First-principles data

With HSE06, we obtain for the (110) alpha-lithium magnesium nitride surface (F-43m) (8.8 Å slab) a conduction band minimum below the vacuum level of 2.35 eV. With PBEsol, we obtain for the (11-20) trigonal mercury zinc selenide Hg2ZnSe3 surface (P3m1) (6.3 Å slab) a calculated band gap of 1.00 eV. With PET-OMat-S (machine-learned potential), we obtain for the (10-10) surface plane of trigonal GaAl5 intermetallic (P-3m1) (7.4 Å slab) a γ_surf of 0.80 J/m^2. Calculations on the neutral Ba vacancy (V_Ba) in tetragonal Ba2CaPd3Bi4 intermetallic (P-4m2) (30-atom simulation cell) with LDA yield a density of states within about 0.4 eV of the Fermi energy of 0.521 states/eV per atom. Calculations on Ag at the Au position (Ag_Au) (7-fold site) in monoclinic gold tin antimonide Au4Sn2Sb (P21/m) (1 of 16 replaced) with r²SCAN+SOC (remark: doubtful: it includes the strain energy of another functional's geometry) yield a substitution energy E_sub of 0.41 eV. With r2SCAN, we obtain for Hf at the Ti position (Hf_Ti) (next to 6 Al, 2 Cu and 4 Ti) in orthorhombic Ti6CuAl5 intermetallic (Cmmm) (1 of 18 replaced) a substitution energy E_sub of 0.27 eV. Calculations on Ta substituting for In in PtIn2 (Fm-3m) (1 in 16) with optB88-vdW yield a density of states within about 0.4 eV of the Fermi energy of 0.478 states/eV per atom. With r2SCAN, we obtain for the (010) orthorhombic Ag2GeSbS4 surface (Pmn21) (12.0 Å slab) a density of states within about 0.2 eV of the Fermi energy of 0.135 states/eV per atom. Calculations on orthorhombic lanthanum nickel silicide LaNi4Si (Cmmm) with HISS yield a density of states within about 0.4 eV of the Fermi energy of 0.371 states/eV per atom. Calculations on orthorhombic Fe10Ga5Sn intermetallic (Immm) with r2SCAN yield a density of states within about 0.4 eV of the Fermi energy of 0.568 states/eV per atom, a spin polarization near the Fermi level of -42.94 % and a maximum local spin moment of 2.657 μB. Calculations on the neutral Ga vacancy (V_Ga) (5-fold site) in orthorhombic strontium platinum gallium arsenide Sr2Pt4Ga3As (C222) (supercell size: 30 atoms, reference: pure elements) with HSE06 (remark: doubtful: it includes the strain energy of another functional's geometry) yield a formation enthalpy of 1.97 eV. With r2SCAN, we obtain for the (010) surface of Ge6SiC (Cm) (7.5 Å film) a γ_surf of 0.86 J/m^2. Calculations on Cd at the Nb position (Cd_Nb) in monoclinic lanthanum niobate (1 of 4 replaced) with r2SCAN yield a total spin moment ms of the cell of 3 μB and a maximum local spin moment of 0.392 μB. Calculations on tetragonal CoNiMn2 intermetallic (P4/mmm) with PBEsol (remark: doubtful) yield a ΔH_mix relative to NiMn (Pm-3m) and CoMn (Pm-3m) of 10.37 meV per atom. With r2SCAN, we obtain for tetragonal Ta5W4Pd intermetallic (P4/mmm) a density of states within about 0.2 eV of the Fermi energy of 0.729 states/eV per atom. Calculations on the (100) surface of ZrCuSi2 (P4/nmm) (7.4 Å film) with r2SCAN yield a WF of 4.37 eV. Calculations on the (11-20) trigonal barium magnesium bismuth hydride BaMgBiH surface (P3m1) (7.2 Å slab) with MS-PBEl yield a conduction band minimum below the vacuum level of 2.57 eV. With WC, we obtain for the (100) tetragonal iridium palladium germanide IrPdGe surface (P4/nmm) (7.7 Å slab) a WF of 4.97 eV. Calculations on Al substituting for Si (next to 5 Ni and 4 Pt) in PtNi3Si2 (P4mm) (1 in 8) with PBEsol yield a density of states within about 0.4 eV of the Fermi energy of 0.223 states/eV per atom. Calculations on the (110) surface of Ir2ZnGa (P4/mmm) (8.5 Å film) with HSE06 yield a calculated band gap of 0.00 eV. Calculations on a neutral C vacancy (next to 6 Ta) in Ta2NbCN2 (Cm) (36-atom cell, from the pure elements) with HSE06 (remark: doubtful: it includes the strain energy of another functional's geometry) yield a formation enthalpy of 1.83 eV. Calculations on hexagonal Y2CSe (P63/mmc) with r2SCAN yield a cell parameter a of 3.765 Å and a lattice parameter c of 13.25 Å. With rev-vdW-DF2, we obtain for Bi substituting for Te (next to 1 In and 2 Sc) in ScInTe3 (Cc) (1 in 18) a substitution energy E_sub of 1.60 eV. With LDA, we obtain for the (100) tetragonal uranium nickel phosphide UNi2P2 surface (I4/mmm) (7.4 Å slab) a density of states within about 0.2 eV of the Fermi energy of 1.496 states/eV per atom, a spin polarization near the Fermi level of 46.82 % and a maximum local spin moment of 2.002 μB.